Simulation summary

When cyclo[CH(SiCl2)CHCHCHCH] adsorbed on Ni/Si-terminated NiSi(010) (axes b < a < c) is calculated with rev-vdW-DF2, the shortest bond from adsorbate Si to surface Ni is 2.22 Å, the shortest bond from adsorbate C to surface Si is 1.94 Å, the shortest bond from adsorbate C to surface Ni is 2.21 Å, the longest Cl-Si bond length within the adsorbate is 2.14 Å, the Si-C bond length within the adsorbate is 1.90 Å and the longest C-C bond length within the adsorbate is 1.56 Å.